Simulation summary

Within r2SCAN+rVV10, BaB2S4 (Cc, monoclinic) is found to have a net moment of 0.00 μB per atom.
K2BaNb2O7 (I4/mmm, tetragonal) was studied in r2SCAN+rVV10, where its net moment equals 0.00 μB per atom.
AuI (gold(I) iodide) (P4_2/ncm, tetragonal) was studied in r2SCAN+D4, where its net moment equals 0.00 μB per atom.
Within DFT-PBEsol, Rb3PdNb4(PO4)8 (P1, triclinic) (remark: the magnetic order is undecided) is found to have a net moment of 0.02 μB per atom.
Ta8Au (I4/mmm, tetragonal) was studied in DFT-r2SCAN, where its net moment equals 0.00 μB per atom.
MoNi9Zn2 (P4/mmm, tetragonal) was studied in DFT-r2SCAN (remark: the magnetic order is undecided), where its net moment equals 0.00 μB per atom.
Within DFT-r2SCAN, ZrNi4Ir (F-43m, cubic) is found to have a net moment of 0.28 μB per atom.
LiMgAs (F-43m) was studied in DFT-r2SCAN, where its net moment equals 0.00 μB per atom.
TiSe5 (Cmcm, orthorhombic) was studied in rev-vdW-DF2, where its net moment equals 0.00 μB per atom.
Within DFT-r2SCAN, Rb2MgZnF6 (P4/mmm, tetragonal) is found to have a net moment of 0.00 μB per atom.
hexagonal perovskite Ba5Nb4O15 was studied in DFT-r2SCAN, where its net moment equals 0.00 μB per atom.
Sr2PdZn (R3m, rhombohedral) was studied in r2SCAN+rVV10, where its net moment equals 0.00 μB per atom.
Nb5Cu4Si4 (I4/m, tetragonal) was studied in DFT-r2SCAN, where its net moment equals 0.00 μB per atom.
CuV(PO4)2 (P2_1/m, monoclinic) was studied in r2SCAN+U+rVV10 (remark: the magnetic order is undecided), where its net moment equals 0.00 μB per atom.
Pb2Ti3O8 (C2/m) was studied in DFT-r2SCAN, where its net moment equals 0.00 μB per atom.
Within DFT-r2SCAN, BaSb2O6 (barium antimonate) (P-31m, trigonal) is found to have a net moment of 0.00 μB per atom.
Within r2SCAN+rVV10, ordered Mg0.5Cd0.5Te (P3m1, trigonal) is found to have a net moment of 0.00 μB per atom.
YMn6Sn6 (Y166) (P6/mmm, hexagonal) was studied in DFT-r2SCAN (remark: the magnetic order is undecided), where its net moment equals 1.60 μB per atom.
Na2SiO3 (sodium metasilicate) (Cmc2_1, orthorhombic) was studied in HSEsol, where its net moment equals 0.00 μB per atom.
HfRuSi (Ima2) was studied in DFT-r2SCAN, where its net moment equals 0.00 μB per atom.
BaHf(BO3)2 (R-3c) was studied in DFT-PBEsol, where its net moment equals 0.00 μB per atom.
KNi2In9 (P6/mmm, hexagonal) was studied in r2SCAN+rVV10, where its net moment equals 0.00 μB per atom.
LuNi5 (P6/mmm, hexagonal) was studied in DFT-r2SCAN, where its net moment equals 0.33 μB per atom.
Within DFT-r2SCAN, PdBe3Cd4Sn8P16 (I-4, tetragonal) is found to have a net moment of 0.00 μB per atom.
Mg2In2Se5 (P-3m1, trigonal) was studied in HSE06+D3, where its net moment equals 0.00 μB per atom.
Hf2O (P-31m, trigonal) was studied in r2SCAN+rVV10, where its net moment equals 0.00 μB per atom.
Within DFT-r2SCAN, Cs2MnAs2 (Ibam, orthorhombic) (remark: the magnetic order is undecided) is found to have a net moment of 0.60 μB per atom.
2H-aluminum nitride was studied in r2SCANh, where its net moment equals 0.00 μB per atom.
Within DFT-r2SCAN, ZrTi2N4 (Fd-3m, cubic) is found to have a net moment of 0.00 μB per atom.
Within DFT-r2SCAN, TcMn4Ge3 (P-31m, trigonal) is found to have a net moment of 1.75 μB per atom.
Within DFT-r2SCAN, Y2Al3Si (Pmm2, orthorhombic) is found to have a net moment of 0.00 μB per atom.
Within DFT-HSE06, wurtzite-stannite Cu2ZnGeS4 (Pmn21) is found to have a net moment of 0.00 μB per atom.